Simulation summary

3R-TaS2, free-standing 2D crystal, 4 layers by LDA => DOS within ~0.2 eV of E_F 0.739 states/eV per atom